Calculated properties

Task: estimate the ωB97X-D3(BJ) result for the transition state of the gas-phase ligand exchange ZrF4 + SiH(CH3)3 → ZrHF3 + SiF(CH3)3 (singlet path).
Answer: imaginary frequency magnitude 149 1/cm, length of the additional Zr-Si bond between the two reactants 2.96 Å, bond order (Mayer) of the additional Zr···Si bonding interaction between the reactants 0.20 and total Hirshfeld charge of the reactant 1 fragment -0.12 e

Task: estimate the ωB97X-D3(BJ) result for the transition state of the gas-phase addition Nb((CH3)3CN)(N(CH3)2)3 + Si2H6 → Nb(SiH3NC(CH3)3)(N(CH3)2)3(SiH3) (on the singlet potential energy surface).
Answer: imaginary frequency magnitude 229 1/cm, length of the additional Nb-Si bond between the two reactants 2.90 Å, bond order (Mayer) of the additional Nb···Si bonding interaction between the reactants 0.26 and total Hirshfeld charge of the reactant 1 fragment 0.28 e

Task: estimate the ωB97X-D3(BJ) result for the transition state for the gas-phase ligand-exchange reaction CoCl2 + SiH2Cl2 → CoHCl + SiHCl3 (quartet pathway).
Answer: imaginary frequency magnitude 136 1/cm, length of the additional Co-Si bond between the two reactants 2.57 Å, bond order (Mayer) of the additional Co···Si bonding interaction between the reactants 0.28, length of the additional Co-Cl bond between the two reactants 2.49 Å, bond order (Mayer) of the additional Co···Cl bonding interaction between the reactants 0.35 and total Hirshfeld charge of the reactant 1 fragment -0.04 e

Task: estimate the ωB97X-V result for the transition state for the gas-phase ligand-exchange reaction WH(O)Cl3 + SiH4 → WH2(O)Cl2 + SiH3Cl (on the singlet potential energy surface).
Answer: imaginary frequency magnitude 204 1/cm, length of the additional W-Si bond between the two reactants 3.11 Å, bond order (Mayer) of the additional W···Si bonding interaction between the reactants 0.22 and total Hirshfeld charge of the reactant 1 fragment -0.06 e

Task: estimate the ωB97X-D3(BJ) result for the transition state for the gas-phase ligand-exchange reaction WO(C2H5)F3 + Zn(C2H5)2 → WO(C2H5)2F2 + Zn(C2H5)F (on the singlet potential energy surface).
Answer: imaginary frequency magnitude 53 1/cm and total Hirshfeld charge of the reactant 1 fragment 0.01 e

Task: estimate the ωB97X-D3(BJ) result for the transition state of the gas-phase ligand exchange SnCl4 + SiH(CH3)3 → SnHCl3 + SiCl(CH3)3 (singlet path).
Answer: imaginary frequency magnitude 212 1/cm, length of the additional Sn-Si bond between the two reactants 3.15 Å, bond order (Mayer) of the additional Sn···Si bonding interaction between the reactants 0.18 and total Hirshfeld charge of the reactant 1 fragment -0.22 e

Q: What does ωB97X-D3(BJ) give for the transition state of the gas-phase ligand exchange Hf(N(CH3)2)3Cp + AlCl3 → Hf(N(CH3)2)3Cl + AlCpCl2 (on the singlet potential energy surface)?
A: The imaginary frequency magnitude is 56 1/cm, the length of the additional N-Al bond between the two reactants is 1.87 Å, the bond order (Mayer) of the additional N···Al bonding interaction between the reactants is 0.83, the length of the additional H-Al bond between the two reactants is 2.17 Å, the bond order (Mayer) of the additional H···Al bonding interaction between the reactants is 0.13 and the total Hirshfeld charge of the reactant 1 fragment is 0.27 e.

Task: estimate the ωB97X-D3(BJ) result for the IrF5I + HI → IrF4I2 + HF protolysis transition state in the gas phase (quartet path, step 2 of 2).
Answer: imaginary frequency magnitude 69 1/cm, total Hirshfeld charge of the reactant 1 fragment -0.20 e and excess of spin-up over spin-down electrons on the first reactant's atoms 2.05

Task: estimate the ωB97X-D3(BJ) result for the transition state of the gas-phase ligand exchange MoHCp(CO)3 + AlCl3 → MoHCl(CO)3 + AlCpCl2 (singlet path, step 1 of 2).
Answer: imaginary frequency magnitude 109 1/cm and total Hirshfeld charge of the reactant 1 fragment 0.26 e

Task: estimate the ωB97X-D3(BJ) result for the transition state of the gas-phase reaction CoCp(CO)2 + SiF(OSiH3)3 → CoF(CO)2 + Si(OSiH3)3(cyclo[CHCHCHCHCH]) (triplet path, step 1 of 2; second reactant: a molecular model of a fluoride; surface modeled: silica) (remark: another of the model's groups binds in the highest saddle, which may lie too low).
Answer: imaginary frequency magnitude 64 1/cm, length of the additional Co-O bond between the two reactants 2.10 Å, bond order (Mayer) of the additional Co···O bonding interaction between the reactants 0.28, total Hirshfeld charge of the reactant 1 fragment 0.34 e and excess of spin-up over spin-down electrons on the first reactant's atoms 1.96

Q: What does ωB97X-D3(BJ) give for the transition state for the gas-phase addition reaction OsO4 + HI → OsO3(OH)I (on the singlet potential energy surface)?
A: The imaginary frequency magnitude is 1204 1/cm and the total Hirshfeld charge of the reactant 1 fragment is 0.13 e.

Q: What does ωB97X-D3(BJ) give for the transition state for the gas-phase ligand-exchange reaction SiF3CH3 + Al(CH3)3 → SiF2(CH3)2 + Al(CH3)2F (on the singlet potential energy surface)?
A: The imaginary frequency magnitude is 102 1/cm, the length of the additional Si-Al bond between the two reactants is 2.78 Å, the bond order (Mayer) of the additional Si···Al bonding interaction between the reactants is 0.12 and the total Hirshfeld charge of the reactant 1 fragment is -0.15 e.